Computed values

Task: estimate the r²SCAN result for the sulfur-nitrogen pair (S_C–N_C) in 4H-SiC (4H polytype, charge +1, Cs symmetry, local vibrational mode: the 2nd highest of 2, in a phonon gap) (remark: its lab check passed, but had no case like this).
Answer: harmonic frequency ω 661 cm⁻¹, harmonic vibrational frequency (96-site supercell, single k-point) 646 cm⁻¹, harmonic vibrational frequency with the defect's ¹⁴N replaced by ¹⁵N 648 cm⁻¹ and harmonic vibrational frequency with silicon-30 substituted for silicon-28 at a site 1.87 Å from the defect's nitrogen atom 659 cm⁻¹

Q: What does PBEsol give for the band of the skeletal bend at N bonded to two C and Hf (mixed with the skeletal bend at Hf bonded to five N; the higher in wavenumber of 2 such; 2 modes per cell) at the reacting site after the step N-H* + Hf(NEtMe)4 → N-Hf(NEtMe)3* + HNEtMe on α-cristobalite SiO2(101) with 4.9 NH2 per nm² (1.6 nm² cell) (remark: such values missed their lab check in r2SCAN+rVV10; one of several forms of this termination; the product may have lower forms)?
A: The intensity-weighted band center in the harmonic approximation is 409 cm⁻¹.

Q: What does r²SCAN+rVV10 give for the band of the umbrella of CH3 bonded to Si (3 modes per cell) at the reacting site after the step SiMe3(NMe2) → SiMe3* + NMe2* on α-Al2O3(0001) surface without adsorbates (in-plane cell area of 1.4 nm²) (remark: such values missed their lab check in r2SCAN+rVV10; the product may have lower forms)?
A: The intensity-weighted band center in the harmonic approximation is 1254 cm⁻¹ and the harmonic wavenumber with deuterium substituted for hydrogen is 995 cm⁻¹.

Q: What does rev-vdW-DF2 give for the band of the Si-Si stretch of SiH3 bonded to Si (mixed with the motion of the slab's own bonds; Si-Si stretch of SiH2 bonded to two Si; one mode per cell) at the reacting site before the step Si2H5* → SiH* + SiH4(g) (at two bonded surface atoms (Si-Si2H5 and Si-H)) on H/Si(110) (H-capped everywhere but the reacting site) (in-plane cell area of 1.3 nm²) (remark: less sure, as it couples to atoms that were held)?
A: The harmonic frequency ω is 398 cm⁻¹.

Task: estimate the r²SCAN+rVV10 result for the band of the O-H stretch of hydrogen-bonded OH bonded to two Hf (the lower in wavenumber of 2 such; one mode per cell) at the reacting site before the step (O)2HfCl2* + H2O → (O)2HfCl(OH)* + HCl (earlier: HfCl4 binds at O-H and loses Cl as HCl, then the grafted group loses Cl as HCl to another O-H) on hydroxylated m-HfO2(-111) surface (OH coverage: 2.3 nm⁻² terminal, 2.3 nm⁻² bridging) (in-plane cell area of 1.3 nm²) (remark: such values missed their lab check in r2SCAN+rVV10).
Answer: harmonic frequency ω 3220 cm⁻¹ and harmonic wavenumber with deuterium substituted for hydrogen 2347 cm⁻¹

Q: What does rev-vdW-DF2 give for the band of the symmetric Si-C stretch of CH3 bonded to Si (one mode per cell) at the reacting site after the step Si-H* + SiMe3(NMe2) → Si-SiMe3* + HNMe2 on hydrogen-terminated Si0.5Ge0.5(100) (2×1 reconstruction, one hydrogen atom at each end of every dimer) (in-plane cell area of 1.2 nm²) (remark: one random arrangement of the alloy; the product may have lower forms)?
A: The harmonic frequency ω is 605 cm⁻¹.

Q: What does PBEsol give for the band of the symmetric Si-C stretch of CH3 bonded to Si (one mode per cell) at the reacting site after the step Ge-H* + SiMe3(NMe2) → Ge-SiMe3* + HNMe2 on H-terminated Ge(100)-(2×1) (one H per dimer atom) (in-plane cell area of 1.3 nm²) (remark: the product may have lower forms)?
A: The harmonic frequency ω is 612 cm⁻¹.

Q: What does r²SCAN+rVV10 give for the band of the Si-C stretch of CH3 bonded to Si (mixed with the skeletal bend at Si bonded to C and three N; rock of CH3 bonded to Si; the lower in wavenumber of 2 such; one mode per cell) at the reacting site after the step N-H* + SiMe2(NMe2)2 → N-SiMe(NMe2)2* + CH4 on β-Si3N4(0001) with 6.0 NH2 and 6.0 NH per nm² (1.5 nm² cell) (remark: such values missed their lab check in r2SCAN+rVV10; the product may have lower forms)?
A: The harmonic frequency ω is 711 cm⁻¹.

Q: What does PBEsol give for the band of the skeletal bend at Si bonded to three C and O (mixed with the skeletal bend at In bonded to six O; the lower in wavenumber of 2 such; one mode per cell) at the reacting site after the step O-H* + SiMe3(NMe2) → O-SiMe3* + HNMe2 on hydroxylated (111) surface of bixbyite In2O3 with a bridging OH density of 3.4 nm⁻² (in-plane cell area of 1.8 nm²) (remark: such values missed their lab check in r2SCAN+rVV10; the product may have lower forms; less sure, as it couples to atoms that were held)?
A: The harmonic frequency ω is 289 cm⁻¹.

Q: What does HSE06 at r²SCAN's lattice give for the hydrogen interstitial in monoclinic Ga2O3 (charge +1, Cs symmetry, local vibrational mode: the highest of 3, mainly a stretch of O-H) (remark: rough, as the stretch pulls hard on its neighbours)?
A: The harmonic frequency ω is 2148 cm⁻¹.